DFT results

DFT-HSE06 gives Al_Si near the interface of the SiO₂-capped polar faces of Al₀.₂₅Ga₀.₇₅N (amorphous SiO₂ on Al₀.₂₅Ga₀.₇₅N(0001) (metal polarity), interface 1, 1.7 Å into the SiO₂, O coordination 4) (remark: one site in one model; this method missed its lab check) a vertical level above valence band of Al0.25Ga0.75N (charge 0 to -1) of 2.20 eV, a relaxation energy after the vertical transition (charge 0 to -1) of 1.26 eV, a vertical level above valence band of Al0.25Ga0.75N (charge -1 to 0) of 0.09 eV, a relaxation energy after the vertical transition (charge -1 to 0) of 0.85 eV and a mass-weighted displacement ΔQ between the charge states (0/-1) of 4.4 amu^½ Å.